* cubic ordered SrZr0.5Ti0.5O3 [Fm-3m]: DFT (PBE) volume per atom 13.3 A^3/atom
* monoclinic FeNi [C2/m], (001)-oriented surface, 4.3 Å film: r2SCAN meta-GGA magnetization M 1.87 μB/atom